DFT results

At the SCAN level, Fe3Co (Cmmm) shows a density of electronic states g(E) within roughly 0.2 eV on either side of the Fermi level of 0.430 states/eV per atom, an avg. Fermi velocity v_F of 5.110 10⁵ m/s, a spin polarization near the Fermi level of -24.04 % and a maximum spin magnetic moment on a single atom of 2.670 Bohr magnetons.
According to TM, Ga2B2As3Sb (P3m1) (biaxially strained by +1% in the (10-10) plane) has a density of electronic states g(E) within roughly 0.2 eV on either side of the Fermi level of 0.179 states/eV per atom.
At the AM05 level, Zr4TiMg5 (P4/mmm) shows a density of electronic states g(E) within roughly 0.2 eV on either side of the Fermi level of 0.701 states/eV per atom.
According to MS1, Ce2STeH2 (P-3m1) has a density of electronic states g(E) within roughly 0.2 eV on either side of the Fermi level of 1.777 states/eV per atom, a spin polarization near the Fermi level of 100 % and a maximum spin magnetic moment on a single atom of 0.888 Bohr magnetons.
According to DFT (PBEsol), Fe3PtNi2 (P3m1) (same cell size and shape as Ru3PtNi2) has a density of electronic states g(E) within roughly 0.2 eV on either side of the Fermi level of 1.387 states/eV per atom, a spin polarization near the Fermi level of -73.40 %, a maximum spin magnetic moment on a single atom of 2.762 Bohr magnetons and an orbital moment of the most magnetic element of 0.080 Bohr magnetons.
According to BEEF-vdW, BaSrMg2Si2 (P4mm) (uniaxially strained by -3.6% along [100]) has a density of electronic states g(E) within roughly 0.2 eV on either side of the Fermi level of 0.087 states/eV per atom, a strain-induced change in total energy of 8.657 meV atom⁻¹ and an axial stress under uniaxial loading (tensile positive) of -2.857 GPa.
At the DFT (PBEsol) level, Ni2AuSn (Ama2) (under an applied pressure of 4 GPa) shows a density of electronic states g(E) within roughly 0.2 eV on either side of the Fermi level of 0.637 states/eV per atom.
According to DFT (PBEsol), Fe2CoPdNi4 (P4/mmm) has a density of electronic states g(E) within roughly 0.2 eV on either side of the Fermi level of 0.797 states/eV per atom, a spin polarization near the Fermi level of -61.76 %, a maximum spin magnetic moment on a single atom of 2.962 Bohr magnetons, a spin-orbit-induced magnetic anisotropy energy (positive for an easy axis) of 0.017 meV atom⁻¹, a uniaxial magnetocrystalline anisotropy constant K_u (positive for easy axis) of 0.248 MJ/m³ and an orbital moment of the most magnetic element of 0.058 Bohr magnetons.
According to DFT (PBEsol), CoRuCuAl2 (P4mm) (+3.6% shear, axes [001] and [100]) has a density of electronic states g(E) within roughly 0.2 eV on either side of the Fermi level of 0.703 states/eV per atom, a strain-induced change in total energy of 6.607 meV atom⁻¹ and a tangential stress of 4.809 GPa.
According to r2SCAN meta-GGA, Sn4SiC3 (P-6m2) (remark: doubtful) has a density of electronic states g(E) within roughly 0.2 eV on either side of the Fermi level of 0.335 states/eV per atom.
According to MS1, copper germanium telluride (Imm2) has a density of electronic states g(E) within roughly 0.2 eV on either side of the Fermi level of 0.163 states/eV per atom.
At the DFT-LDA level, Rh7Al (Fm-3m) shows a density of electronic states g(E) within roughly 0.2 eV on either side of the Fermi level of 0.956 states/eV per atom.
At the r2SCAN meta-GGA level, Co8Pt (I4/mmm) shows a density of electronic states g(E) within roughly 0.2 eV on either side of the Fermi level of 0.743 states/eV per atom, a spin polarization near the Fermi level of -65.82 %, a Voigt–Reuss–Hill shear modulus of 101.7 GPa, a modulus of elasticity (Hill average) of 261.2 GPa, an elastic constant C11 of 364.7 GPa and an elastic constant C12 of 68.98 GPa.
According to r2SCAN meta-GGA, a 2D form of tantalum disulfide (uniaxially strained in-plane by +2.4%, normal to a shortest lattice vector, remaining dimensions unchanged) has a density of electronic states g(E) within roughly 0.2 eV on either side of the Fermi level of 0.796 states/eV per atom, a strain-induced change in total energy of 7.069 meV atom⁻¹ and a uniaxial stress (tension positive) of 2.923 N/m.
According to DFT-LDA, MoTlF6 (R-3) has a density of electronic states g(E) within roughly 0.2 eV on either side of the Fermi level of 1.012 states/eV per atom, a spin polarization near the Fermi level of 99.69 % and a maximum spin magnetic moment on a single atom of 0.790 Bohr magnetons.
According to DFT (PBEsol), CeFeSi2 (Cmcm) has a density of electronic states g(E) within roughly 0.2 eV on either side of the Fermi level of 1.231 states/eV per atom.
At the WC level, cupric oxide (R3m) (biaxially strained by +1.6% in the (0001) plane) shows a density of electronic states g(E) within roughly 0.2 eV on either side of the Fermi level of 1.226 states/eV per atom.
According to DFT-LDA, Cu3Pd3C2 (R32) has a density of electronic states g(E) within roughly 0.2 eV on either side of the Fermi level of 0.419 states/eV per atom.
According to HISS, NpRh2Ge2 (I4/mmm) has a density of electronic states g(E) within roughly 0.2 eV on either side of the Fermi level of 0.300 states/eV per atom, a spin polarization near the Fermi level of 5.39 % and a maximum spin magnetic moment on a single atom of 3.850 Bohr magnetons.
At the AM05 level, famatinite-type Cu3AsSe4 shows a density of electronic states g(E) within roughly 0.2 eV on either side of the Fermi level of 0.397 states/eV per atom.
At the rev-vdW-DF2 level, La2Mn3ZnSi4 (P-4m2) (magnetic ordering: ferromagnetic) shows a density of electronic states g(E) within roughly 0.2 eV on either side of the Fermi level of 0.699 states/eV per atom, a spin polarization near the Fermi level of -25.42 % and a maximum spin magnetic moment on a single atom of 2.785 Bohr magnetons.
According to HSE06 hybrid DFT, Sc4Ru2NiGa (R-3m) has a density of electronic states g(E) within roughly 0.2 eV on either side of the Fermi level of 0.276 states/eV per atom.
According to HSE06 hybrid DFT, ZrHf2Al4 (I4/mmm) (on the lattice of ZrTa2Al4) has a density of electronic states g(E) within roughly 0.2 eV on either side of the Fermi level of 0.413 states/eV per atom.
At the AM05 level, MgPd3Cu2 (P-3m1) (+1.5% biaxial strain in the (10-10) plane) shows a density of electronic states g(E) within roughly 0.2 eV on either side of the Fermi level of 0.224 states/eV per atom.